First-principles data

Calculations on K₂MnO₃ (Cmcm) with r2SCAN meta-GGA yield a max. atomic moment of 2.27 μB, a μ_0M of 0.00 T and an energy gain of the FM state over the most stable alternative spin configuration of -21 meV per magnetic atom.
Calculations on a Ca₂CuP₃Zn₂(0001) slab (P6₃/mmc) with the study of adsorption in HSE06+D4 (starting from r2SCAN's structures) yield a HSE06-D4 adsorption energy of CO of -0.32 eV.
Calculations on ordered Mg₀.₅Zn₀.₅SnAs₂ (I4̄) with r2SCAN+rVV10 yield a crystallographic density D_x of 4.98 g/cm³, an energy relative to the most stable decomposition products of 8 meV/atom and a cohesive energy per atom of 3.15 eV/atom.
With HSE06 hybrid DFT, we obtain for Ag₂GeHgS₃Se (Cm) a calculated minimum direct band gap of 1.04 eV.
Calculations on the (210) surface of Ce3HgO (Pm-3m) with r2SCAN+rVV10 yield a specific surface energy of 1.2 J/m^2.
With r2SCAN meta-GGA, we obtain for Mg₂Sc₂Ti (I4/mmm) a bulk modulus K of 53 GPa.
With r2SCAN meta-GGA, we obtain for CoFeSn₄ (I422) a crystallographic density D_x of 8.58 g/cm³, an energy relative to the most stable decomposition products of 213 meV/atom, a cohesive energy per atom of 3.60 eV/atom and a density of states at the Fermi level of 0.43 per eV per atom.
With r2SCAN meta-GGA, we obtain for MnFe53 (R32) a V/N of 12 Å³/atom.